Calculated properties

Crystal, Space group, System, Method, Remark, Result
"HfO2 in the centrosymmetric orthorhombic Pbcn structure with aluminum and yttrium substituting for 3.12% and 3.12% of the cations, respectively, and charge-balancing vacancies at 1.56% of the oxygen positions", -, "fully relaxed, single Hf30AlYO63 SQS", GGA-PBEsol, not checked against measurements, energy above the polar orthorhombic phase (Pca2_1) 59.8 meV per formula unit
"monolayer InS isostructural with GaSe, on a monolayer of polar In2S3 isostructural with α-In2Se3", -, "1×1 on 1×1 cells, the polar layer strained to fit, as the polar layer's dipole switches from away from GaSe-type InS to toward it", HSE06 on r2SCAN+rVV10 geometries, not checked against measurements, change in the mean electrostatic potential at GaSe-type InS's atoms relative to the polar layer's 1.663 V
adsorbate-free Al(111), -, "C atom (in C4H10AlO; bonded to 3 H and C; one of 2 alike) of the adsorbed product of the step AlMe2(OiPr) → AlMe(OiPr)* + Me*, surface coverage 0.91 nm⁻²", r2SCAN+rVV10, the product may have lower forms, d(C–H) 1.09 Å; bond length d(C-C) 1.51 Å; perpendicular height above the outermost heavy atom of the adsorbate-free substrate 3.9 Å
"self-supporting (011)-cut sheet of orthorhombic HfO2 (polar space group Pmn2_1, No. 31) made up of 5 layers of cations", -, "3.4 × 5.1 × 3.8 Å indexing cell, 1 HF adsorbed per 43 Å² cell on both top and bottom faces, faces labelled by as-cut polarization", r2SCAN+rVV10, not checked against measurements, "polymorph energy of the bulk from which the slab was cut, measured from the monoclinic (P21/c) bulk 109.9 meV per cation"
adsorbate-free Mo(110), -, "C atom (bonded to 3 H and N; one of 8 alike) of intact adsorbed Hf(NMe2)4, surface coverage 0.89 nm⁻²", r2SCAN ΔSCF on r2SCAN+rVV10 geometries, not checked against measurements, "initial-state part of the C 1s shift (relative to C bonded to 3 H and N in gaseous Hf(NMe2)4, a mean over 8 such atoms, after adding the adsorbate-free surface's work function) 1.83 eV"
3C-silicon carbide, #216, "iron at an interstitial site, uncharged, 2 unpaired e⁻", HSE06 (partly with r2SCAN force constants) + T-matrix, "not checked against measurements; leaves out scattering by the defect's spin or reorientation; from a small supercell, whose images affect the defect strongly", "f_res,min from the phonon scattering phase shifts, sharp or broad resonance 4.7 THz"
ZrSiO4, I41/amd, "F on O's site next to a vacancy of Si, in its lowest form at each charge", HSE, not checked against measurements, "Ω_rel for q = -3 with EF at the valence-band maximum 10.4 Å3; Ω_rel for q = -3 with EF at the conduction-band minimum -2.8 Å3; sensitivity of the defect formation energy to biaxial tensile strain in the (001) plane, charge state -3, electron chemical potential at the VBM -122 meV/%; strain derivative of the defect formation energy for uniaxial stress along [100] (tensile strain positive), charge state -3, EF at the VBM, minimum over defect orientations -71 meV/%; max ∂E_form/∂ε for [100] uniaxial stress, tension positive, maximum taken over orientations, charge state q = -3, εF = VBM -45 meV/%"
a-In-Ga-O (cation ratio In:Ga = 2:1), -, "O atom (bonded to 2 In and 2 Ga at 1.87 to 2.47 Å), melt-quench model no. 3, without defects", LAK on r2SCAN geometries, "such values missed their lab check; a learned potential made the glass; the sign means little, as η is near 1", oxygen-17 quadrupolar coupling C_Q -3.21 MHz
orthorhombic Sb2Se3, Pnma, "K on Sb's site, on the 4c site with 6 Se neighbours at a mean 2.95 Å, in the growth that favours it most, with chemical potentials relative to the elements of -2.57 eV for K and -0.71 eV for Sb", r2SCAN+rVV10 with HSE06 band edges, not checked against measurements, ΔEf(q = 0) with the Fermi energy at the VBM 0.97 eV; ΔEf(q = -1) with the Fermi energy at the VBM 1.64 eV; ΔEf(q = -2) with the Fermi energy at the VBM 1.69 eV; defect formation energy at mid-gap 0.28 eV
the reaction AlFI* → AlI* + F* on Al-terminated NiAl(100), -, -, harmonic transition-state theory on RPBE//rev-vdW-DF2, -, "log10 of the forward rate constant in s⁻¹ at 200 °C 7.8; log10 of the forward rate constant in s⁻¹ at 300 °C 8.6; log10 of the forward rate constant in s⁻¹ at 400 °C 9.1; log10 of the site-normalized backward rate constant in s⁻¹ at unit coverages, 300 °C 3.0"
a-Ga-Zn-O (cation ratio Ga:Zn = 1:5), -, "O atom (bonded to 2 Ga and 1 Zn; 3.30 Å from the defect) at interstitial H (charge +1; as a hydroxyl; nearest metals Zn at 2.4 Å, Ga at 2.5 Å, Zn at 2.6 Å, Ga at 2.6 Å and Zn at 2.8 Å)", r²SCAN, "not checked against measurements; a learned potential made the glass; without the cell's charged background, about 0.2 eV higher per unit of positive charge; with the core hole its sign may differ", O 1s XPS binding energy shift (initial-state approximation) referenced to the mean of all O sites in the defect-free film 0.05 eV; initial-state O 1s core-level shift (CLS) from the same atom's binding energy in the pristine structure 0.17 eV
pre-reactive complex for the protonolysis reaction Ti(CH3O)2Cl2 + CH3OH → Ti(CH3O)3Cl + HCl in the gas phase, -, S = 0, ωB97X-D3(BJ), -, Ti–Cl distance (bond broken in the reaction) 2.29 Å; MBO(Ti–Cl) for the bond broken during the reaction 0.89; H–O distance (bond broken in the reaction) 0.97 Å; MBO(H–O) for the bond broken during the reaction 0.93; r_Ti–O (bond formed during the reaction) 2.22 Å; Mayer bond order of the Ti–O bond formed in the reaction 0.34
*CH3OH → *CH3O + *H on Ru(0001) predosed with oxygen to 5.9 atoms nm⁻², -, slab cell with a surface area of 1.02 nm², harmonic transition-state theory on rev-vdW-DF2, this method missed its lab check on clean surfaces' barriers, "log10 of the forward rate constant in s⁻¹ at 200 °C 4.3; log10 of the forward rate constant in s⁻¹ at 300 °C 5.8; log10 of the forward rate constant in s⁻¹ at 400 °C 6.9; log10 of the site-normalized backward rate constant in s⁻¹ at unit coverages, 300 °C 6.3"
a regular Si-O bond near the interface of SiO2 on Si0.75Ge0.25(001) strained to Si, -, "0.6 Å into the Si0.75Ge0.25 from interface 1, total charge 0, reaction: Si-O + HF → Si-F + H-O", HSE, one path at one site in one model; not checked against measurements, "initial-state energy, EIS, with the lone neutral site and HF in the gas phase as the energy zero 0.22 eV; transition-state energy relative to the isolated neutral site and gas-phase HF 1.24 eV; final-state energy, EFS, with the bare neutral site and HF in the gas phase as the energy zero 0.83 eV"
fully passivated Si(100)-2×1 with one OH on each dimer atom along one side of the row and one H on each along the other, -, "band of the O-H stretch of hydrogen-bonded OH bonded to Si (one mode per cell) at the reacting site before the step O-H* + O-MoO2Cl* → (O)2MoO2* + HCl (earlier: MoO2Cl2 binds at O-H and loses Cl as HCl), 1.2 nm² per periodic cell", rev-vdW-DF2, not checked against measurements, IR intensity per cell from the dynamic dipole normal to the surface 66 km/mol
α-Al2O3, R-3c, "C on O's site next to Zn on Al's site, charge +2, spin 1/2, about C1 symmetry, nucleus: O with 1 C at 1.42 Å and 3 Al at 1.90 to 2.16 Å, 1.42 Å from the atom with the most spin", PBEsol on HSE06 geometries, -, ¹⁷O hyperfine coupling (Axx + Ayy + Azz)/3 -3.72 MHz; ¹⁷O anisotropic HFCC A_aniso (A∥ = A_iso + 2A_aniso) -13.6 MHz; eQV_zz/h at the ¹⁷O nucleus -7.33 MHz; net unpaired spin inside the atomic Voronoi polyhedron 0.076 electrons